Pt6Cu5 (space group P1), zinc substitutional on copper (site 4 of 5), site fraction 1/15 | r2SCAN+rVV10 | electronic DOS in a window of about ±0.4 eV centered on the Fermi energy 0.660 states/eV per atom
MgLa2N2 (1 1 0) surface (space group I4/mmm), slab thickness = 10.6 Å | r2SCAN+SOC | E_vac − E_F 2.27 eV
YRuO4 (space group P21/c), (001) surface, 10.8 Å film | SCAN+rVV10 (remark: doubtful: it includes the strain energy of another functional's geometry) | surface energy 1.38 J/m^2
monoclinic LaNbO4, yttrium substitutional on niobium, site fraction 1/4 | r²SCAN (remark: doubtful) | maximum atom-resolved spin moment 0.661 μ_B
Sc3MoO6 (space group R-3), lanthanum substitutional on scandium, site fraction 1/12 | HSE | calculated widest DOS gap near the Fermi level E_F 2.678 eV | calculated highest occupied to lowest unoccupied eigenvalue gap 2.678 eV | net magnetic moment of the simulation cell (spin only) 12 μ_B | maximum atom-resolved spin moment 1.912 μ_B
MgVN2 (10-10) surface (space group R-3m), slab thickness = 6.7 Å | r2SCAN+D3(BJ)-ATM | electron affinity 4.33 eV
CaYSe2 (space group P4/mmm), sodium substitutional on calcium, site fraction 1/8 | HSE | electronic DOS in a window of about ±0.4 eV centered on the Fermi energy 0.238 states/eV per atom
WMoSe3Te (space group Pmm2), neutral W-on-Mo antisite (site 1 of 2), 24-atom cell | DD-RSH-CAM | calculated widest DOS gap near the Fermi level E_F 1.031 eV | calculated highest occupied to lowest unoccupied eigenvalue gap 1.031 eV
Ru2Co3Al5 (space group P4/mmm), neutral aluminum antisite on the cobalt site (8-fold site), supercell size: 40 atoms | r²SCAN (remark: doubtful) | electronic DOS in a window of about ±0.4 eV centered on the Fermi energy 0.383 states/eV per atom | DOS spin polarization near E_F 6.75 % | net magnetic moment of the simulation cell (spin only) 0.699 μ_B | maximum atom-resolved spin moment 0.707 μ_B
HfWRuC (space group P-6m2), neutral C interstitial, 32-atom cell | PBEsol+DMFT | largest long-lived d-shell local moment in the paramagnetic state 0.124 μ_B | highest instantaneous on-site magnetic moment of the d electrons 1.573 μ_B
NiCu4 (space group I4/mmm), neutral nickel vacancy, 25-site supercell, μ_Ni at the Ni-rich limit | SevenNet-l3i5 (machine-learned potential) | defect formation energy 1.00 eV
Sn4P5N3 (space group R3) | HSE | calculated VBM–CBM gap 0.00 eV